Calculated properties

1. hydroxylated (101) surface of α-cristobalite SiO2, 4.9 OH nm⁻², all single silanols, reaction O-H* + Co(MeCp)2 → O-Co(MeCp)* + MeCpH (first ligand exchange), surface supercell of 1.63 nm²: rev-vdW-DF2//r2SCAN+rVV10 (remark: r2SCAN+rVV10 missed its lab check on barriers; a spin crossing wasn't calculated; its electronic state is in doubt) ΔE‡_overall, largest rise from any state to a subsequent one, desorption step included 2.15 eV